First-principles data

We ran r²SCAN+rVV10 on an unsupported 5-cation-layer ZrO2 (101) slab cleaved from the tetragonal P42/nmc phase (indices based on a 3.6 × 3.6 × 5.2 Å unit cell, +3% in-plane biaxial strain, no adsorbates) (remark: this method missed its lab check; it may have no barrier to the lower form; only metastable) and found that its percent change in the distance between cation planes 1 and 2 with respect to the bulk (counting inward from each surface and averaging the two) is -1.0 %.
When an unsupported (111) thin film of fluorite-structured CeO2 (Fm-3m) with 5 cation layers (-2% in-plane biaxial strain, unpassivated) is calculated with r²SCAN+rVV10 (remark: this method missed its lab check), the percent change in the distance between cation planes 1 and 2 with respect to the bulk (counting inward from each surface and averaging the two) is -0.6 % and the percent change in the distance between cation planes 2 and 3 with respect to the bulk (counting inward from each surface and averaging the two) is 0.1 %.